{"formula": "YScCu2O4", "sg": "P-3m1, trigonal", "case": "copper-site silver, sublattice concentration 1/8", "xc": "AM05", "remark": "doubtful: it includes the strain energy of another functional's geometry", "ΔE_sub [eV]": 0.5}
{"formula": "HfRu3C", "sg": "Pm-3m", "case": "Sc substituting for Hf, 1 in 8", "xc": "HSE06 hybrid DFT", "remark": "doubtful: it includes the strain energy of another functional's geometry", "ΔE_sub [eV]": 0.1}
{"formula": "Ti3Sn", "sg": "Pm-3m", "case": "Nb substituting for Sn, 1 in 8", "xc": "GGA-PBEsol", "ΔE_sub [eV]": 1.2}
{"formula": "Pb4Sn4Se3Te5", "sg": "Cm", "case": "Bi substituting for Pb (site 1 of 3), 1 in 8", "xc": "GGA-PBEsol", "ΔE_sub [eV]": 0.8}